Simulation summary

At the r2SCAN+rVV10 level, C₇H₄FeN₂O₆ (Pna2₁) shows an electron effective mass m_e* along the c direction of 13 m₀ and an electron effective mass along the b axis of 23 m₀.

According to r2SCAN meta-GGA, CaGeSeO₆ (P312) has an effective mass of conduction electrons within the a–b plane of 0.58 m₀ and an electron effective mass m_e* along the c direction of 0.74 m₀.

At the r2SCAN+rVV10 level, AlLiCs₂Sb₂ (Ibam) shows an electron effective mass along a of 0.39 m₀, an electron effective mass m_e* along the c direction of 0.44 m₀ and an electron effective mass along the b axis of 1.6 m₀.

At the r2SCAN+rVV10 level, NdAgRbCl₅ (C2/c) shows an electron mass 13° off the ab-plane normal of 0.60 m₀, an electron effective mass along the b axis of 0.96 m₀ and an effective mass m_n* for electrons 13° away from the a axis of 1.2 m₀.

At the r2SCAN meta-GGA level, TlGeRuO₆ (P312) shows an effective mass of conduction electrons within the a–b plane of 2.6 m₀ and an electron effective mass m_e* along the c direction of 2.5 m₀.

According to r2SCAN+rVV10, C₁₀H₂₀N₆NiO₈S₂ (P1̄) has an electron effective mass along a of 2.7 m₀ and an effective mass of electrons at an angle of 16° to the crystallographic c axis of 39 m₀.

According to r2SCAN+rVV10, C₁₅H₁₂N₆OPbS₂ (P1̄) has an effective electron mass at 7° to the [11̄1̄] direction of 2.3 m₀, an effective electron mass at 2° to the [11̄1] direction of 3.5 m₀ and an effective electron mass at 5° to the [110] direction of 29 m₀.

According to r2SCAN meta-GGA, Hf₂Sm₂O₅S₂ (I4/mmm) has an effective mass of conduction electrons within the a–b plane of 0.38 m₀ and an electron effective mass m_e* along the c direction of 33 m₀.

At the r2SCAN meta-GGA level, LiCa2NS (P4/mmm) shows an effective mass of conduction electrons within the a–b plane of 0.49 m₀ and an electron effective mass m_e* along the c direction of 0.40 m₀.

At the r2SCAN+U+rVV10 level, K3MgMn2Cl9 (P-3m1) shows an effective mass of conduction electrons within the a–b plane of 3.6 m₀ and an electron effective mass m_e* along the c direction of 6.9 m₀.

According to r2SCAN+U+rVV10, C₅H₆MnN₂O₆ (P2₁/c) has an effective mass of conduction electrons along a direction inclined 6° to the reciprocal lattice vector a* of 10 m₀ and an electron effective mass along the b axis of 12 m₀.

At the r2SCAN meta-GGA level, RTP (RbTiO₅P) shows an electron effective mass m_e* along the c direction of 3.6 m₀, an electron effective mass along the b axis of 7.8 m₀ and an electron effective mass along a of 22 m₀.

According to r2SCAN+rVV10, C₈H₂₀S₂Si₂ (P1̄) has an effective electron mass at 11° to the [111̄] direction of 3.0 m₀, an effective electron mass at 21° to the [011] direction of 3.9 m₀ and an effective mass of conduction electrons along a direction inclined 28° to the reciprocal lattice vector a* of 7.3 m₀.

According to r2SCAN meta-GGA, SrRuIrO6 (P312) has an effective mass of conduction electrons within the a–b plane of 2.3 m₀ and an electron effective mass m_e* along the c direction of 44 m₀.

At the r2SCAN+rVV10 level, C₁₀H₅FN₂ (P1̄) shows an effective mass of electrons at an angle of 12° to the crystallographic c axis of 1.8 m₀, a conduction-band effective mass at 15° to the b direction of 3.3 m₀ and an effective mass of conduction electrons along a direction inclined 13° to the reciprocal lattice vector a* of 5.5 m₀.

At the r2SCAN+rVV10 level, ordered Sn₀.₂Ge₀.₈Te₀.₈Se₀.₂ (R3m) shows an effective mass of conduction electrons within the a–b plane of 0.31 m₀ and an electron effective mass m_e* along the c direction of 0.11 m₀.

According to r2SCAN+rVV10, C₂₆H₃₂N₈O₆S₂ (P1̄) has an effective electron mass at 3° to the [110] direction of 6.9 m₀.

At the r2SCAN+U+rVV10 level, HgCrCl2 (C2/m) shows an effective mass of electrons at an angle of 8° to the crystallographic c axis of 6.8 m₀ and an effective mass of conduction electrons along a direction inclined 8° to the reciprocal lattice vector a* of 9.9 m₀.

At the r2SCAN meta-GGA level, SrZrSiO5 (C2/c) shows an effective mass of electrons at an angle of 3° to the crystallographic c axis of 0.81 m₀, an effective mass of conduction electrons along a direction inclined 3° to the reciprocal lattice vector a* of 2.1 m₀ and an electron effective mass along the b axis of 2.2 m₀.

According to r2SCAN+rVV10, InMg₂CuSe₄ (Cm) has an electron effective mass along the b axis of 0.10 m₀, an effective mass of electrons at an angle of 8° to the crystallographic c axis of 0.11 m₀ and an effective mass of conduction electrons along a direction inclined 8° to the reciprocal lattice vector a* of 0.21 m₀.

At the r2SCAN+U level, TiMn₃P₆Te₂O₂₄ (R3) shows an effective mass of conduction electrons within the a–b plane of 22 m₀ and an electron effective mass m_e* along the c direction of 6.2 m₀.

At the r2SCAN meta-GGA level, SrAu(SeO3)2 (C2/c) shows an electron effective mass along the b axis of 3.2 m₀.

According to r2SCAN meta-GGA, ordered Ba₀.₅Sr₀.₅Al₂O₄ (Imm2) has an electron effective mass m_e* along the c direction of 0.41 m₀, an electron effective mass along the b axis of 0.44 m₀ and an electron effective mass along a of 0.46 m₀.

At the r2SCAN meta-GGA level, YTaO₈Te₂ (Cmce) shows an electron effective mass along a of 1.0 m₀, an electron effective mass along the b axis of 1.7 m₀ and an electron effective mass m_e* along the c direction of 2.2 m₀.